Computed values

Crystal & Space group & Method & Result \\
\hline
Sr2Rh4GaGe3 & #115 & DFT-r2SCAN & Sr 4d partial density of states at the Fermi level per eV per Sr atom 0.33; Rh 4d partial density of states at the Fermi level per eV per Rh atom 0.44; Ga 4s partial density of states at the Fermi level per eV per Ga atom 0.073; Ga 4p partial density of states at the Fermi level per eV per Ga atom 0.42; Ge 4s partial density of states at the Fermi level per eV per Ge atom 0.051; Ge 4p partial density of states at the Fermi level per eV per Ge atom 0.36 \\
FePt6Ag & P4/mmm & DFT-r2SCAN & Fe 3d partial density of states at the Fermi level per eV per Fe atom 0.37; Pt 5d partial density of states at the Fermi level per eV per Pt atom 0.84; Ag 4d partial density of states at the Fermi level per eV per Ag atom 0.15 \\
NiRhCu2 & #99 & DFT-r2SCAN & Ni 3d partial density of states at the Fermi level per eV per Ni atom 0.83; Rh 4d partial density of states at the Fermi level per eV per Rh atom 0.80; Cu 3d partial density of states at the Fermi level per eV per Cu atom 0.13 \\
Ba2LaMg9 & R-3m & DFT-r2SCAN & Ba 5d partial density of states at the Fermi level per eV per Ba atom 1.42; La 5d partial density of states at the Fermi level per eV per La atom 1.76; La 4f partial density of states at the Fermi level per eV per La atom 0.17 \\
TiTaMoGa & #99 & DFT-r2SCAN & Ti 3d partial density of states at the Fermi level per eV per Ti atom 0.48; Ta 5d partial density of states at the Fermi level per eV per Ta atom 0.49; Mo 4d partial density of states at the Fermi level per eV per Mo atom 0.17; Ga 4s partial density of states at the Fermi level per eV per Ga atom 0.007; Ga 4p partial density of states at the Fermi level per eV per Ga atom 0.12 \\
AuBi2 & #225 & r2SCAN+rVV10 & Au 5d partial density of states at the Fermi level per eV per Au atom 0.083; Bi 6s partial density of states at the Fermi level per eV per Bi atom 0.024; Bi 6p partial density of states at the Fermi level per eV per Bi atom 0.31 \\
ScFe6Ga6 & #71 & DFT-r2SCAN & Sc 3d partial density of states at the Fermi level per eV per Sc atom 0.46; Fe 3d partial density of states at the Fermi level per eV per Fe atom 0.48; Ga 4s partial density of states at the Fermi level per eV per Ga atom 0.025; Ga 4p partial density of states at the Fermi level per eV per Ga atom 0.26 \\
BaMg5Si3 & #63 & DFT-r2SCAN & Ba 5d partial density of states at the Fermi level per eV per Ba atom 0.027; Si 3p partial density of states at the Fermi level per eV per Si atom 0.041 \\
Pd13Se2 & P-1 & DFT-r2SCAN & Pd 4d partial density of states at the Fermi level per eV per Pd atom 0.78; Se 4p partial density of states at the Fermi level per eV per Se atom 0.46 \\
MnZn6 & #225 & DFT-r2SCAN & Mn 3d partial density of states at the Fermi level per eV per Mn atom 0.42; Zn 3d partial density of states at the Fermi level per eV per Zn atom 0.004 \\
BaCu3S3 & #148 & DFT-r2SCAN & Ba 5d partial density of states at the Fermi level per eV per Ba atom 0.12; Cu 3d partial density of states at the Fermi level per eV per Cu atom 0.65; S 3p partial density of states at the Fermi level per eV per S atom 0.65 \\
Sc8CAs3Te4 & #166 & DFT-r2SCAN & Sc 3d partial density of states at the Fermi level per eV per Sc atom 0.77; C 2p partial density of states at the Fermi level per eV per C atom 0.048; As 4s partial density of states at the Fermi level per eV per As atom 0.004; As 4p partial density of states at the Fermi level per eV per As atom 0.063; Te 5s partial density of states at the Fermi level per eV per Te atom 0.005; Te 5p partial density of states at the Fermi level per eV per Te atom 0.082 \\
TaAl14 & P42/mnm & DFT-r2SCAN & Ta 5d partial density of states at the Fermi level per eV per Ta atom 0.68; Al 3p partial density of states at the Fermi level per eV per Al atom 0.23 \\
Fe3Mo5N8 & #12 & DFT-r2SCAN & Fe 3d partial density of states at the Fermi level per eV per Fe atom 0.36; Mo 4d partial density of states at the Fermi level per eV per Mo atom 0.31; N 2p partial density of states at the Fermi level per eV per N atom 0.050 \\
Ba2Ag2Au3 & Cmcm & DFT-r2SCAN & Ba 5d partial density of states at the Fermi level per eV per Ba atom 0.39; Ag 4d partial density of states at the Fermi level per eV per Ag atom 0.023; Au 5d partial density of states at the Fermi level per eV per Au atom 0.029 \\
GdYRh2Ga & #44 & DFT-r2SCAN & Gd 5d partial density of states at the Fermi level per eV per Gd atom 0.47; Gd 4f partial density of states at the Fermi level per eV per Gd atom 0.029; Y 4d partial density of states at the Fermi level per eV per Y atom 0.48; Rh 4d partial density of states at the Fermi level per eV per Rh atom 0.31; Ga 4s partial density of states at the Fermi level per eV per Ga atom 0.040; Ga 4p partial density of states at the Fermi level per eV per Ga atom 0.49 \\
MgPt6Bi & #123 & DFT-r2SCAN & Pt 5d partial density of states at the Fermi level per eV per Pt atom 0.63; Bi 6s partial density of states at the Fermi level per eV per Bi atom 0.001; Bi 6p partial density of states at the Fermi level per eV per Bi atom 0.060 \\
YPtGa & #62 & DFT-r2SCAN & Y 4d partial density of states at the Fermi level per eV per Y atom 0.58; Pt 5d partial density of states at the Fermi level per eV per Pt atom 0.22; Ga 4s partial density of states at the Fermi level per eV per Ga atom 0.042; Ga 4p partial density of states at the Fermi level per eV per Ga atom 0.56 \\
Sc5Co2Cu & I4/mcm & DFT-r2SCAN & Sc 3d partial density of states at the Fermi level per eV per Sc atom 0.87; Co 3d partial density of states at the Fermi level per eV per Co atom 0.44; Cu 3d partial density of states at the Fermi level per eV per Cu atom 0.079 \\
ScTi2Sn & #63 & DFT-r2SCAN & Sc 3d partial density of states at the Fermi level per eV per Sc atom 1.21; Ti 3d partial density of states at the Fermi level per eV per Ti atom 0.52; Sn 5s partial density of states at the Fermi level per eV per Sn atom 0.004; Sn 5p partial density of states at the Fermi level per eV per Sn atom 0.085 \\
TiVRh2 & #38 & DFT-r2SCAN & Ti 3d partial density of states at the Fermi level per eV per Ti atom 0.58; V 3d partial density of states at the Fermi level per eV per V atom 0.74; Rh 4d partial density of states at the Fermi level per eV per Rh atom 0.22 \\
Li3CuP3 & C2/m & DFT-r2SCAN & Cu 3d partial density of states at the Fermi level per eV per Cu atom 0.14; P 3p partial density of states at the Fermi level per eV per P atom 0.32 \\